Calculated properties

With rigid-ion Morse (force field), we obtain for Ba2SrTi3O9 (barium strontium titanium oxide) (P4/mmm, tetragonal) (-4.5% uniaxial strain along [100]) an energy relative to the unstrained structure of 13.09 meV per atom and a stress along the uniaxial loading direction (positive for tension) of -7.758 GPa.
Calculations on FeNi2O4 (iron nickel oxide) (Fd-3m, cubic) (+1.5% biaxial strain in the (001) plane, other dimensions held) with MACE-MPA-0 (machine-learned potential) yield an energy relative to the unstrained structure of 5.002 meV per atom and an average in-plane normal stress (+ tensile, − compressive) of 4.998 GPa.
Calculations on yttrium scandate (P63/mmc, hexagonal) (-1.2% biaxial strain in the (10-10) plane) with PET-MAD-S 1.6 (machine-learned potential) yield an energy relative to the unstrained structure of 3.141 meV per atom and an average in-plane normal stress (+ tensile, − compressive) of -3.099 GPa.
Calculations on Au4O3S3 (C2, monoclinic) (+3% biaxial strain in the (001) plane, other dimensions held) with LDA yield an energy relative to the unstrained structure of 14.02 meV per atom and an average in-plane normal stress (+ tensile, − compressive) of 4.580 GPa.
Calculations on In2GaAlAs3P (Cm) (+1.2% biaxial strain in the (001) plane) with PET-OMat-S (machine-learned potential) yield an energy relative to the unstrained structure of 2.396 meV per atom and an average in-plane normal stress (+ tensile, − compressive) of 1.221 GPa.
Calculations on demicheleite-(I) (BiSI) (Pnma) (-4.5% uniaxial strain along [100]) with LDA (remark: doubtful: it relaxed to a cell whose proportions differ from the given one's by over 8%) yield an energy relative to the unstrained structure of 8.976 meV per atom and a stress along the uniaxial loading direction (positive for tension) of -2.242 GPa.
Calculations on cubic AlLaO3 (Pm-3m, cubic) (+1% uniaxial strain along [110]) with r²SCAN+D3(BJ)-ATM+SOC yield an energy relative to the unstrained structure of 1.228 meV per atom and a stress along the uniaxial loading direction (positive for tension) of 3.615 GPa.
With MACE-MPA-0 (machine-learned potential), we obtain for TaNbO5 (tantalum niobium oxide) (Pmn21, orthorhombic) (+1% uniaxial strain along [010]) an energy relative to the unstrained structure of 0.874 meV per atom and a stress along the uniaxial loading direction (positive for tension) of 1.880 GPa.